First-principles data

compound  symmetry  case  functional  result
CdZnSi2S6  R3  +1.12% shear strain between [11-20] and [1-100]  HSE06@PBE  calculated E_g^dir 2.443 eV
SnSi3Ge4  Cm  +1.6% biaxial strain in the (001) plane  GFN1-xTB (tight binding)  strain energy E_s 5.125 meV atom⁻¹; mean in-plane stress (negative in compression) 2.094 GPa